Calculated properties

rhombohedral PtFe₂Ni (space group R-3m) was studied in optB86b-vdW, where its electronic DOS in a window of about ±0.2 eV centered on the Fermi energy equals 0.979 states/eV per atom, its Fermi velocity averaged over the Fermi surface equals 3.265 10⁵ m/s, its near-EF spin polarization equals -64.41 % and its maximum site-projected spin moment equals 2.718 μ_B.

monoclinic Ir₂CoNi (space group C2/m) (uniaxially strained by +1.5% along [100], zero transverse strain) was studied in r2SCAN, where its electronic DOS in a window of about ±0.2 eV centered on the Fermi energy equals 0.980 states/eV per atom, its Fermi velocity averaged over the Fermi surface equals 3.929 10⁵ m/s, its near-EF spin polarization equals -23.50 %, its maximum site-projected spin moment equals 2.125 μ_B, its total energy per atom referenced to zero strain equals 4.112 meV atom⁻¹ and its uniaxial stress (+ tensile, − compressive) equals 6.758 GPa.

CaZnSn (space group P63mc) (at 0.5 GPa) was studied in LDA, where its electronic DOS in a window of about ±0.2 eV centered on the Fermi energy equals 0.114 states/eV per atom.

Within r2SCAN, CaAuAs (space group P-6m2) (+4.5% uniaxial strain along [1-100]) is found to have an electronic DOS in a window of about ±0.2 eV centered on the Fermi energy of 0.216 states/eV per atom, a Fermi velocity averaged over the Fermi surface of 4.388 10⁵ m/s, a total energy per atom referenced to zero strain of 11.36 meV atom⁻¹ and a uniaxial stress (+ tensile, − compressive) of 3.458 GPa.

rhombohedral GaAl₂BSb₄ (space group R3m) was studied in r2SCAN, where its electronic DOS in a window of about ±0.2 eV centered on the Fermi energy equals 0.032 states/eV per atom.

Within rMS-RPBEl, Nb4PdAg (space group Cmmm) is found to have an electronic DOS in a window of about ±0.2 eV centered on the Fermi energy of 0.556 states/eV per atom.

L12 Pt₃Ni (shear strain of +2.25% between the [110] and [001] directions) was studied in optB88-vdW, where its electronic DOS in a window of about ±0.2 eV centered on the Fermi energy equals 1.674 states/eV per atom, its Fermi velocity averaged over the Fermi surface equals 2.780 10⁵ m/s, its maximum site-projected spin moment equals 0.718 μ_B and its shearing stress (τ) equals 2.141 GPa.

Within PBEsol+SOC, hexagonal NbS (space group P-6m2) is found to have an electronic DOS in a window of about ±0.2 eV centered on the Fermi energy of 0.596 states/eV per atom and a Fermi velocity averaged over the Fermi surface of 5.842 10⁵ m/s.

trigonal Sn₆SiC (space group P3m1) (under biaxial strain of +0.75% in the (0001) plane) was studied in LAK, where its electronic DOS in a window of about ±0.2 eV centered on the Fermi energy equals 0.191 states/eV per atom.

trigonal TiV₂RuN₄ (space group P-3m1) was studied in LDA, where its electronic DOS in a window of about ±0.2 eV centered on the Fermi energy equals 0.470 states/eV per atom.

Within LDA (VWN), tetragonal Ti₂VSi₂ (space group P4/mbm) (+0.5% [110] uniaxial strain) is found to have an electronic DOS in a window of about ±0.2 eV centered on the Fermi energy of 0.566 states/eV per atom.

OsSi2 (space group Fm-3m) (on the lattice of FeSi2) was studied in r2SCAN, where its electronic DOS in a window of about ±0.2 eV centered on the Fermi energy equals 0.498 states/eV per atom and its Fermi velocity averaged over the Fermi surface equals 7.871 10⁵ m/s.